1. pyrochlore-type scandium pyrosilicate, H_i center, at the allowed chemical potentials that minimize its formation energy: r2SCAN with HSE06 band edges energy of formation for net charge +1 with the electron chemical potential at the VBM -1.10 eV, energy of formation for net charge -1 with the electron chemical potential at the VBM 6.59 eV
2. wurtzite-stannite Cu2HgGeS4 [Pmn21], S vacancy, site 2a at 0 0.34 0.09, in the growth that favours it most: r2SCAN with HSE06 band edges energy of formation for net charge 0 with the electron chemical potential at the VBM 1.02 eV, energy of formation for net charge -1 with the electron chemical potential at the VBM 2.03 eV, energy of formation for net charge -2 with the electron chemical potential at the VBM 3.43 eV